Computed values

Within r²SCAN shifted to the HSE06 gap, CsRh5S8 (space group C2/m) is found to have a long-wavelength limit of the optical refractive index n∞ of 3.61, an ε∞ of 13.0, a n(589 nm) of 4.91, a birefringence in the long-wavelength limit of 0.346, a 589 nm birefringence of 1.665 and an E_onset (direct absorption, α = 1/μm) of 1.74 eV. Within r²SCAN+rVV10 shifted to the HSE06 gap, ZrGeTe3Se (space group Cmc2_1) is found to have a long-wavelength limit of the optical refractive index n∞ of 3.74, an ε∞ of 14.0, a n(589 nm) of 4.02, a birefringence in the long-wavelength limit of 0.596, a 589 nm birefringence of 0.982 and an E_onset (direct absorption, α = 1/μm) of 0.90 eV. Ba2MgRe2N6 (space group R-3m) was studied in r²SCAN shifted to the HSE06 gap, where its long-wavelength limit of the optical refractive index n∞ equals 2.36, its ε∞ equals 5.55, its n(589 nm) equals 2.48, its birefringence in the long-wavelength limit equals 0.294, its 589 nm birefringence equals 0.312 and its E_onset (direct absorption, α = 1/μm) equals 3.25 eV. C4H17MnN3O10S (space group P-1) was studied in r²SCAN+U+rVV10 shifted to the HSE06 gap, where its long-wavelength limit of the optical refractive index n∞ equals 1.59, its ε∞ equals 2.52, its n(589 nm) equals 1.61, its birefringence in the long-wavelength limit equals 0.181, its 589 nm birefringence equals 0.211 and its Abbe value equals 29. Within r²SCAN shifted to the HSE06 gap, Rb2Al2O(PO4)2 (space group P-1) is found to have a long-wavelength limit of the optical refractive index n∞ of 1.52, an ε∞ of 2.32, a n(589 nm) of 1.53, a birefringence in the long-wavelength limit of 0.013, a 589 nm birefringence of 0.014 and an Abbe value of 82. Within r²SCAN shifted to the HSE06 gap, Mg2BN2Cl (space group Pbca) is found to have a long-wavelength limit of the optical refractive index n∞ of 1.82, an ε∞ of 3.30, a n(589 nm) of 1.85, a birefringence in the long-wavelength limit of 0.078, a 589 nm birefringence of 0.082 and an Abbe value of 41. K3AmF7 (space group Cm) was studied in r²SCAN shifted to the HSE06 gap, where its long-wavelength limit of the optical refractive index n∞ equals 1.44, its ε∞ equals 2.07, its n(589 nm) equals 1.45, its birefringence in the long-wavelength limit equals 0.029, its 589 nm birefringence equals 0.031 and its Abbe value equals 58. LiTlSrF6 (space group P312) was studied in r²SCAN shifted to the HSE06 gap, where its long-wavelength limit of the optical refractive index n∞ equals 1.50, its ε∞ equals 2.24, its n(589 nm) equals 1.51, its birefringence in the long-wavelength limit equals 0.019, its 589 nm birefringence equals 0.020 and its Abbe value equals 56. RbPuSnI6 (space group P312) was studied in r²SCAN+rVV10 shifted to the HSE06 gap, where its long-wavelength limit of the optical refractive index n∞ equals 2.00, its ε∞ equals 4.00, its n(589 nm) equals 2.09, its birefringence in the long-wavelength limit equals 0.046, its 589 nm birefringence equals 0.071 and its E_onset (direct absorption, α = 1/μm) equals 2.53 eV. AgCuBrCl2 (space group P-1) was studied in r²SCAN+rVV10 shifted to the HSE06 gap, where its long-wavelength limit of the optical refractive index n∞ equals 2.27, its ε∞ equals 5.17, its n(589 nm) equals 3.31, its birefringence in the long-wavelength limit equals 0.625, its 589 nm birefringence equals 2.147 and its E_onset (direct absorption, α = 1/μm) equals 2.04 eV. Within r²SCAN shifted to the HSE06 gap, Ca2VN3 (space group Cmce) is found to have a long-wavelength limit of the optical refractive index n∞ of 2.54, an ε∞ of 6.43, a n(589 nm) of 2.78, a birefringence in the long-wavelength limit of 0.063, a 589 nm birefringence of 0.133 and an E_onset (direct absorption, α = 1/μm) of 2.41 eV. Within r²SCAN+rVV10 shifted to the HSE06 gap, C8H6AgN3O2 (space group P2_1/c) is found to have a long-wavelength limit of the optical refractive index n∞ of 1.83, an ε∞ of 3.35, a n(589 nm) of 1.88, a birefringence in the long-wavelength limit of 0.233, a 589 nm birefringence of 0.260 and an Abbe value of 23. Within r²SCAN+rVV10 shifted to the HSE06 gap, C3H6N14O2 (space group P-1) is found to have a long-wavelength limit of the optical refractive index n∞ of 1.79, an ε∞ of 3.19, a n(589 nm) of 1.83, a birefringence in the long-wavelength limit of 0.360, a 589 nm birefringence of 0.392 and an Abbe value of 26. Within r²SCAN shifted to the HSE06 gap, CsHSO4 (cesium hydrogen sulfate) (space group P2_1/m) is found to have a long-wavelength limit of the optical refractive index n∞ of 1.55, an ε∞ of 2.40, a n(589 nm) of 1.56, a birefringence in the long-wavelength limit of 0.057, a 589 nm birefringence of 0.059 and an Abbe value of 81. BaLa2S4 (space group Cmcm) was studied in r²SCAN+rVV10 shifted to the HSE06 gap, where its long-wavelength limit of the optical refractive index n∞ equals 2.31, its ε∞ equals 5.35, its n(589 nm) equals 2.45, its birefringence in the long-wavelength limit equals 0.035, its 589 nm birefringence equals 0.053 and its E_onset (direct absorption, α = 1/μm) equals 2.80 eV. CaMnSi2O6 (space group C2/c) was studied in r²SCAN+U shifted to the HSE06 gap, where its long-wavelength limit of the optical refractive index n∞ equals 1.71, its ε∞ equals 2.91, its n(589 nm) equals 1.72, its birefringence in the long-wavelength limit equals 0.036, its 589 nm birefringence equals 0.037 and its Abbe value equals 62. Experimentally, it has a refractive index of 1.719 (johannsenite, at 589 nm, middle principal value). Within r²SCAN+rVV10 shifted to the HSE06 gap, CH3NH3F (space group R3m) is found to have a long-wavelength limit of the optical refractive index n∞ of 1.42, an ε∞ of 2.02, a n(589 nm) of 1.43, a birefringence in the long-wavelength limit of 0.015, a 589 nm birefringence of 0.015 and an Abbe value of 91. PbMnVCl6 (space group P-31c) was studied in r²SCAN+U+rVV10 shifted to the HSE06 gap, where its long-wavelength limit of the optical refractive index n∞ equals 1.94, its ε∞ equals 3.76, its n(589 nm) equals 2.00, its birefringence in the long-wavelength limit equals 0.001, its 589 nm birefringence equals 0.005 and its Abbe value equals 22. Within r²SCAN shifted to the HSE06 gap + spin-orbit coupling, LaIClF (space group R3m) is found to have a long-wavelength limit of the optical refractive index n∞ of 1.95, an ε∞ of 3.79, a n(589 nm) of 2.00, a birefringence in the long-wavelength limit of 0.001, a 589 nm birefringence of 0.000 and an Abbe value of 24. Within r²SCAN+rVV10 shifted to the HSE06 gap, C15H15FN2O3 (space group P-1) is found to have a long-wavelength limit of the optical refractive index n∞ of 1.71, an ε∞ of 2.91, a n(589 nm) of 1.74, a birefringence in the long-wavelength limit of 0.178, a 589 nm birefringence of 0.217 and an Abbe value of 25. Within r²SCAN shifted to the HSE06 gap, Hf2ON2 (space group P1) is found to have a long-wavelength limit of the optical refractive index n∞ of 2.48, an ε∞ of 6.14, a n(589 nm) of 2.58, a birefringence in the long-wavelength limit of 0.037, a 589 nm birefringence of 0.044 and an Abbe value of 20. Within r²SCAN+rVV10 shifted to the HSE06 gap, C4H12AlLi (space group P2_1/c) is found to have a long-wavelength limit of the optical refractive index n∞ of 1.56, an ε∞ of 2.44, a n(589 nm) of 1.58, a birefringence in the long-wavelength limit of 0.009, a 589 nm birefringence of 0.011 and an Abbe value of 48. Within r²SCAN shifted to the HSE06 gap, CsNpF5 (space group C2/c) is found to have a long-wavelength limit of the optical refractive index n∞ of 1.39, an ε∞ of 1.93, a n(589 nm) of 1.40, a birefringence in the long-wavelength limit of 0.038, a 589 nm birefringence of 0.040 and an Abbe value of 73. HgTcF6 (space group C2/m) was studied in r²SCAN+rVV10 shifted to the HSE06 gap, where its long-wavelength limit of the optical refractive index n∞ equals 1.74, its ε∞ equals 3.03, its n(589 nm) equals 1.78, its birefringence in the long-wavelength limit equals 0.166, its 589 nm birefringence equals 0.196 and its Abbe value equals 26. Within r²SCAN+rVV10 shifted to the HSE06 gap, C5H4INO (space group Pna21) is found to have a long-wavelength limit of the optical refractive index n∞ of 1.87, an ε∞ of 3.49, a n(589 nm) of 1.93, a birefringence in the long-wavelength limit of 0.238, a 589 nm birefringence of 0.277 and an Abbe value of 18. Eu(HF)(BF4)2F (space group P2_1/m) was studied in r²SCAN shifted to the HSE06 gap, where its long-wavelength limit of the optical refractive index n∞ equals 1.39, its ε∞ equals 1.92, its n(589 nm) equals 1.39, its birefringence in the long-wavelength limit equals 0.016, its 589 nm birefringence equals 0.019 and its Abbe value equals 89. CsPH2Cl8 (space group P-1) was studied in r²SCAN+rVV10 shifted to the HSE06 gap, where its long-wavelength limit of the optical refractive index n∞ equals 1.74, its ε∞ equals 3.03, its n(589 nm) equals 1.77, its birefringence in the long-wavelength limit equals 0.056, its 589 nm birefringence equals 0.058 and its Abbe value equals 33. Rb2SrZn2O4 (space group C2/m) was studied in r²SCAN shifted to the HSE06 gap, where its long-wavelength limit of the optical refractive index n∞ equals 1.79, its ε∞ equals 3.21, its n(589 nm) equals 1.84, its birefringence in the long-wavelength limit equals 0.047, its 589 nm birefringence equals 0.053 and its Abbe value equals 23. C2H2BrN3 (space group Pbca) was studied in r²SCAN+rVV10 shifted to the HSE06 gap, where its long-wavelength limit of the optical refractive index n∞ equals 1.74, its ε∞ equals 3.02, its n(589 nm) equals 1.76, its birefringence in the long-wavelength limit equals 0.207, its 589 nm birefringence equals 0.222 and its Abbe value equals 41. RbInSnCl6 (space group P312) was studied in r²SCAN+rVV10 shifted to the HSE06 gap, where its long-wavelength limit of the optical refractive index n∞ equals 1.79, its ε∞ equals 3.19, its n(589 nm) equals 1.83, its birefringence in the long-wavelength limit equals 0.044, its 589 nm birefringence equals 0.048 and its Abbe value equals 23. Within r²SCAN shifted to the HSE06 gap + spin-orbit coupling, CsPbBiCl6 (space group P312) is found to have a long-wavelength limit of the optical refractive index n∞ of 1.87, an ε∞ of 3.48, a n(589 nm) of 1.94, a birefringence in the long-wavelength limit of 0.020, a 589 nm birefringence of 0.025 and an Abbe value of 15. Within r²SCAN shifted to the HSE06 gap, ZnCrPuO6 (space group P-31c) is found to have a long-wavelength limit of the optical refractive index n∞ of 2.80, an ε∞ of 7.81, a n(589 nm) of 2.77, a birefringence in the long-wavelength limit of 0.600, a 589 nm birefringence of 0.759 and an E_onset (direct absorption, α = 1/μm) of 1.78 eV.